First-principles data

Formula	Space group	System	Method	Remark	Result
Li2InSbSe4	I-4m2	(100) surface, 5.6 Å film	DFT-PBEsol	-	electron affinity 4.28 eV
Co₃GaHf₃	Cmcm	tin substituting for gallium, 1 in 6	r²SCAN+SOC	doubtful: it includes the strain energy of another functional's geometry	substitution energy 0.82 eV
ordered Cd₀.₅Mg₀.₂₅Zn₀.₂₅S₀.₂₅Te₀.₇₅	Cm	-	DFT-PBEsol	-	hole mass (harmonic mean over directions) 0.244 m_e; energy of mixing from Cd2Zn2STe3 and Cd2Mg2STe3 in the P3m1 structure 2.280 meV/atom
CaLa₂NSb	P4/mmm	neutral calcium-site vacancy, 30-atom cell, from the pure elements	DFT (LDA)	doubtful: it includes the strain energy of another functional's geometry	formation energy 0.71 eV
BaMgCu2Si2	P-3m1	Zn substituting for Cu, 12.5% Zn	DFT-HSE06	-	density of states within about 0.4 eV of the Fermi level 0.358 states/eV per atom
CoP₂Rh₄Sr	Immm	-	DFT-r2SCAN	-	density of states within about 0.4 eV of the Fermi level 0.657 states/eV per atom; shear modulus (Hill average) 67.23 GPa; Young's modulus (Hill average) 178.2 GPa; energy of mixing from SrRh5P2 and SrCo5P2 in the Immm structure -1.916 meV/atom; Poisson's ratio (Hill average) 0.326; longitudinal speed of sound in a polycrystal 5.525 km/s
Cu₂RuSc₈	C2/m	-	PET-OMAD-S (machine-learned potential)	-	bulk modulus 77 GPa
U2CoPtSn	Pmc21	-	DFT-PBEsol	-	magnetic moment 0.49 μB per atom
Ca₂Cu₄Ga₂La(001) surface	C2/m	16.1 Å film	vdW-DF-C09	doubtful: it includes the strain energy of another functional's geometry	surface energy 1.18 J/m²
Al₂CuNi₂	R3m	neutral copper-site vacancy, 35-atom cell	DFT-HSE06	-	density of states within about 0.4 eV of the Fermi level 0.333 states/eV per atom
chalcopyrite copper aluminum disulfide	I4̄2d	arsenic substituting for copper, 1 in 10	DFT-HSE06	-	substitution energy 3.33 eV
Na₂CN₂ (disodium cyanamide)	C2/m	(010) surface plane, 14.8 Å film	DFT (LDA)	-	calculated smallest direct gap 2.693 eV
zircon-type scandium vanadate	-	yttrium substituting for scandium, 1 in 6	DFT-r2SCAN	-	lattice constant a 6.846 Å; lattice constant c 6.138 Å; mean distance from the doped site to its 8 nearest neighbours 2.322 Å; change in volume per atom 2.276 %
orthorhombic yttrium orthoaluminate	-	germanium substituting for aluminum, 1 in 8	DFT-PBEsol	-	net spin moment of the cell 1 μB; largest spin moment on one atom 0.287 μB
CV₃(100) surface	Pnma	8.2 Å film	DFT-r2SCAN	-	work function 3.65 eV
CaGa₃Zn(100) surface	I4mm	8.3 Å film	DFT-PBEsol	-	surface energy 0.94 J/m²
TiCo2Al2	R3m	-	DFT-PBEsol	-	density of states within about 0.4 eV of the Fermi level 1.000 states/eV per atom; spin polarisation near the Fermi level -14.67 %; largest spin moment on one atom 0.710 μB
BiTiZn	I4/mmm	-	DFT-r2SCAN	-	density of states within about 0.2 eV of the Fermi level 0.567 states/eV per atom
ordered Ge₁.₅Si₁.₅C₂	C2	gallium substituting for silicon (site 3 of 3), 1 in 15	DFT-r2SCAN	-	lattice constant a 4.626 Å; lattice constant b 24.05 Å; lattice constant c 3.281 Å; mean distance from the doped site to its 2 nearest neighbours 2.013 Å; change in volume per atom 0.111 %
GeNb₄Se₈(001) surface	F4̄3m	15.6 Å film	DFT-PBEsol	-	calculated band gap 0.00 eV
AuBr₄Tl	C2/m	atomically thin sheet, 3 layers	DFT-HSE06	-	ionization energy 7.26 eV
O₂SnZn(001) surface	P1̄	13.3 Å film	DFT-PBEsol	-	electron affinity 3.85 eV
NiAl2O4	Fd-3m	As substituting for Al, 25% As	vdW-DF2	-	density of states within about 0.4 eV of the Fermi level 0.301 states/eV per atom; spin polarisation near the Fermi level -91.81 %; net spin moment of the cell 3.963 μB; largest spin moment on one atom 1.597 μB
Au₂La₈Pt(110) surface	C2/m	5.0 Å film	DFT-r2SCAN	-	work function 2.63 eV